{"formula": "wurtzite AlN", "sg": "P63mc", "case": "Ca on Al's site next to Sc on Al's site, charge 0, spin 1/2, about C1 symmetry, nucleus: Al with 4 N at 1.85 to 1.93 Å, 1.93 Å from the atom with the most spin", "xc": "HSE", "remark": "the isotropic part lacks core polarization", "smallest-magnitude principal value of the ²⁷Al hyperfine tensor [MHz]": -19.0, "aluminum-27 A-tensor principal value ranked second by magnitude [MHz]": -21.4, "principal ²⁷Al hyperfine coupling of largest magnitude [MHz]": -22.2}